2H-phase MoS2 (P63/mmc) with 1% As-for-S substitution (dopant concentration 3.7×10²⁰ cm⁻³), regular array of neutral impurities in a bulk layered crystal clamped at its undoped r2SCAN+rVV10 lattice
functional: r2SCAN on r2SCAN+rVV10 geometries
remark: the same calculation in HSE06 missed its lab check
SOC-induced change in optical effective mass (undoped host, rigid bands, same hole concentration): 0.0 %

indium antimonide (InSb), Mo_In center, using elemental reference phases for the atomic chemical potentials
functional: rev-vdW-DF2 with HSE06 band edges
remark: an unsure finite-size correction; not checked against measurements
formation energy (EF = Eg/2): 2.63 eV
stable charge state q at midgap EF: 1 e

wurtzite AlN with Mg on 16.7% of the cation sites and Ta on 8.33% of the cation sites, (0001) film at -1% biaxial strain, one quasi-random Al36Mg8Ta4N48 cell
functional: DFT (LDA)
remark: the same calculation in r2SCAN+rVV10 missed its lab check
electromechanical coupling coefficient k_t²: 9.7 %

copper (Cu) in Fm-3m, jump of one solute W atom into a neighboring Cu vacancy, jump vector (0, 0.5, 0.5) in fractional coordinates, jump length 2.53 Å
functional: r2SCAN + a wind-force scattering model
remark: this method missed its lab check
electron-wind parameter K = ρZ_wind for I ∥ jump vector, counted negative when the wind drives the atom along the electron flow: -947 μΩ-cm

hafnium oxide (HfO2) in Pca21, O_i–H_i, charge 0, spin 1/2, about C1 symmetry, nucleus: Hf with 7 O at 2.09 to 2.21 Å, 3.6 Å from the atom with the most spin
functional: PBEsol on HSE06 geometries
remark: this charge is never the stable one; the electron may be partly the host's own; the isotropic part lacks core polarization
¹⁷⁷Hf Fermi contact hyperfine interaction: -11.1 MHz
¹⁷⁷Hf anisotropic hyperfine parameter b (A∥ = a + 2b): 0.74 MHz

arsenic substituted for silicon at the coincidence interface between silicon-terminated CoSi2(111) and nitrogen-terminated WC-structured TaN(0001), one solute atom per 0.86 nm², with TaN strained -2.2% and -2.2% to fit a 7:12 surface-cell match at 10.9° rotation
functional: DFT (r2SCAN)
remark: this method missed its lab check; an idealized interface, with no sites tried inside the TaN; a lower structure may exist; the clean interface may be only metastable; the conductor would break within itself first; the fracture surfaces are metastable
change in ideal work of separation per segregant atom, Rice-Wang thermodynamic model, segregant on the CoSi2 fracture surface (negative if embrittling): -1.13 eV
change in Griffith work of interfacial separation due to the solute, per unit area, solute on the CoSi2 free surface after cleavage: -0.21 J/m2

a-SiO2 (4.1 F/nm²), surface Si atom (bonded to F and 3 O; 1.6 Å below the surface's top heavy atom; one of 4 alike)
functional: r2SCAN ΔSCF on r2SCAN+rVV10 geometries
remark: its lab check passed, but had no case like this; one small patch, and a learned potential made the glass; the surface is metastable, as it has a lower form
Si 2p3/2 XPS binding energy on the vacuum scale with single-line experimental calibration: 109.78 eV
Si 2p3/2 BE shift from the substrate signal: 0.27 eV
initial-state contribution to the Si 2p3/2 core-level shift relative to the substrate peak: 0.00 eV
relaxation contribution to the Si 2p3/2 chemical shift with respect to the substrate peak: 0.27 eV

gold (Au) in Fm-3m, free-standing 0.24 nm thick (111) film, thickness 1 ML, temperature 300 K, current direction [10-1]
functional: RPBE on rescaled r2SCAN geometries
remark: not checked against measurements
ballistic Landauer conductance per unit width at μ − EF = -0.2 eV: 2.96 G₀/nm
ballistic Landauer conductance per unit width at μ − EF = -0.1 eV: 3.01 G₀/nm
ballistic Landauer conductance per unit width at μ − EF = +0.1 eV: 3.08 G₀/nm
ballistic Landauer conductance per unit width at μ − EF = +0.2 eV: 3.11 G₀/nm

elementary step TiBr4* + H* ⟶ TiBr3* + HBr* on Al-terminated γ-phase TiAl(110)
functional: harmonic transition-state theory on r2SCAN+rVV10//rev-vdW-DF2
remark: the same calculation in rev-vdW-DF2 missed its lab check on barriers; the energy of spin polarization is rev-vdW-DF2's; only an estimate, as no saddle converged; the slab's lower magnetic state isn't used
log10 of the reverse rate constant in s⁻¹ at 300 °C, per site at unit coverages: 12.3

c-[C(C(CH)(CH3))CHCHC(CH2)CHCH]* + O* → c-[C(C(C)(CH3))CHCHC(CH2)CHCH]* + OH* on Ru(0001)
functional: harmonic transition-state theory on optB88-vdW//rev-vdW-DF2
remark: the same calculation in rev-vdW-DF2 missed its lab check on barriers
log10 of the forward reaction rate per site in s⁻¹ at unit coverages and 200 °C: -1.0
log10 of the forward reaction rate per site in s⁻¹ at unit coverages and 300 °C: 1.5
log10 of the forward reaction rate per site in s⁻¹ at unit coverages and 400 °C: 3.3
log10 of the reverse rate constant in s⁻¹ at 300 °C, per site at unit coverages: 4.5

K + Ge system (two neutral atoms in free space), interaction energy as a fraction of the bare internuclear repulsion, lowest state identified
functional: scalar-relativistic r2SCAN
remark: not checked against measurements
V(r)/[Z₁Z₂e²/(4πε₀r)] at a separation of 0.5 Å: 0.0660
V(r)/[Z₁Z₂e²/(4πε₀r)] at a separation of 0.6 Å: 0.0428
V(r)/[Z₁Z₂e²/(4πε₀r)] at a separation of 0.7 Å: 0.0296
V(r)/[Z₁Z₂e²/(4πε₀r)] at a separation of 0.8 Å: 0.0215
V(r)/[Z₁Z₂e²/(4πε₀r)] at a separation of 0.9 Å: 0.0160
V(r)/[Z₁Z₂e²/(4πε₀r)] at a separation of 1 Å: 0.0119

gaseous Hf(NMe2)3(OH)
functional: PBE0-D3(BJ)
d_Hf-N (central atom-ligand bond): 2.029 Å
d_Hf-O (central atom-ligand bond): 1.945 Å
q_IAO of the central Hf: 1.44 e
QTAIM charge on the central Hf: 2.51 e

gas-phase dissociative electron attachment e⁻ + TeCl(OiPr) → TeCl⁻ + OiPr
functional: PBE0-D3(BJ)//ωB97X-D3(BJ)
remark: not checked against measurements
thermochemical threshold Eth(0 K): -0.07 eV

cubic (zinc blende) Al0.67Sc0.33N with 4.17% cation substitution by Ca and 4.17% anion substitution by O, fully relaxed, single Al30Sc16Ca2N46O2 SQS
functional: HSE06 on r2SCAN+rVV10 geometries
remark: this method missed its lab check
computed Eg (counting any defect levels): 3.5 eV

cobalt disilicide (CoSi2) in Fm-3m, cubic fluorite phase, [111] tensile loading, zero lateral and shear stresses
functional: DFT (r2SCAN)
energy relative to the unstrained structure at 1% tensile strain: 0.9 meV per atom
energy relative to the unstrained structure at 2.5% tensile strain: 5.8 meV per atom
energy relative to the unstrained structure at 5% tensile strain: 21.8 meV per atom
energy relative to the unstrained structure at 7.5% tensile strain: 44.5 meV per atom
energy relative to the unstrained structure at 8.8% tensile strain: 56.8 meV per atom

Co + Os system (two neutral atoms in free space), state: lowest found, energy reference: free atoms
functional: scalar-relativistic MP2
remark: not checked against measurements; lacks spin-orbit coupling, which matters here; less sure, as one determinant describes the pair poorly
potential energy of interaction with the atoms 1.8 Å apart: 0.202 eV
potential energy of interaction with the atoms 2 Å apart: -1.737 eV

silicon (Si), Pt_Si center, charge -1, spin 1/2, about C1 symmetry, nucleus: Pt with 4 Si at 2.31 to 2.34 Å, part of the defect and with the most spin
functional: PBEsol on HSE06 geometries
remark: transition-metal guests' couplings missed their lab check; not the lowest state that a search found; the ground state is unsure; much of the isotropic part may be the PAW potential's error; the orbital term is left out, and may be large
isotropic ¹⁹⁵Pt hyperfine coupling constant A_iso: -71.6 MHz

bare TiN(100) surface, reaction [C4H7O]* + Ru(EtCp)(dmpd) → dmpd* + [C4H7O]Ru(EtCp)* (Ru(EtCp)(dmpd) = (2,4-dimethylpentadienyl)(ethylcyclopentadienyl)ruthenium) at a full inhibitor layer of butanal (bound by butanal → C4H7O* + ½ H2; 5.6 per nm²), less one molecule per cell,, 1.78 nm² supercell
functional: r2SCAN+rVV10
remark: not checked against measurements; a structure isn't fully relaxed; from a constrained structure, not a true saddle
apparent barrier (transition state vs. separated reactants): 4.09 eV
activation barrier from the adsorbed state: 4.89 eV

interstitial H atom beneath the Ir(100) surface, H coverage of 1.7 atoms/nm², most favorable site at most 2.15 Å beneath the surface
functional: RPBE on rescaled rev-vdW-DF2 geometries
remark: the same calculation in rev-vdW-DF2 missed its lab check on pure metals; the real surface reconstructs, unlike this one; reference state: not fully relaxed
E_rel with respect to H_ads: 1.68 eV

a-Al2O3 with a surface OH coverage of 7.2 per nm², reaction [CH3S]* + MoCl5 → Cl* + [CH3S]MoCl4 at a full inhibitor layer of methanethiol (bound by MeSH + OH* → CH3S* + H2O; 4.5 per nm²), less one molecule per cell,, surface cell area 1.11 nm², p = 10 Pa
functional: transition-state theory on rev-vdW-DF2//r2SCAN+rVV10
remark: not checked against measurements; an unconfirmed saddle; one patch of a glass that a learned potential made; the slab has a lower form; with estimated vibrations
Arrhenius activation energy at 400 °C, relative to the adsorbed state: 0.41 eV
decadic logarithm of the rate coefficient in s⁻¹ for reaction out of the adsorbed state at 400 °C: 10.1
log10(k_−1/s⁻¹) for the reverse step at 400 °C: 9.6
log10 of the fraction of impinging molecules that react at 400 °C: 0.0

ethylenediamine-promoted Si–O bond hydrolysis of the SiO2 cluster model Si(OSiH3)(OH)2-OSiH3 in water, explicit solvation by 3 further H2O, 1 mol dm⁻³ etchant, by an associative mechanism
functional: ωB97M-V/SMD//B3LYP-D4
remark: this method missed its lab check
Gibbs free energy of the reactant complex relative to the separated reactants at 25 °C: -0.9 kJ/mol
G(TS1) − ΣG(isolated reactants) at 25 °C (Si–O bond formation and 2 H transfers): 46.3 kJ/mol
relative Gibbs energy of the intermediate adduct (25 °C, separated reactants taken as zero): 22.4 kJ/mol
free energy of the second transition state (Si–O bond breaking) relative to the isolated reactants at 25 °C: 52.1 kJ/mol
ΔG of the product complex vs. separated reactants (25 °C): 9.2 kJ/mol

gas-phase reaction cyclo[CH(SiI3)CHCHCHCH] → cyclo[CH(SiI2)CHCHCHCH] + I
functional: CCSD(T)//PBE0-D3(BJ)
remark: not checked against measurements
enthalpy change for the reaction at 298 K: 293.6 kJ/mol

Ni(CH2CHCH2)2* dissociation into Ni(CH2CHCH2)* and CH2CHCH2* on Ni(111)
functional: harmonic transition-state theory on optB88-vdW//rev-vdW-DF2
remark: the same calculation in rev-vdW-DF2 missed its lab check on barriers; close to its periodic image, so may depend on the cell's size; it probably has a faster way to split; DFT didn't follow the whole path
log10 of the forward rate coefficient in s⁻¹ at 200 °C: 10.2
log10 of the forward rate coefficient in s⁻¹ at 300 °C: 10.7
log10 of the forward rate coefficient in s⁻¹ at 400 °C: 11.1
log10 of the reverse rate constant in s⁻¹ at 300 °C, per site at unit coverages: 7.7
log10 of the probability of reaction per surface impingement from the gas at 300 °C: 0.0

lead zirconate (PbZrO3) in Pbam, Sr_Pb center, 4h site, CN = 8 (O), d_avg = 2.73 Å
functional: DFT (r2SCAN)
remark: this charge state isn't settled
nearest-neighbour Sr–O distance, charge state +1: 2.55 Å
off-centre displacement of the Sr atom at charge +1: 0.15 Å
nearest-neighbour Sr–O distance, charge state -2: 2.63 Å
off-centre displacement of the Sr atom at charge -2: 0.16 Å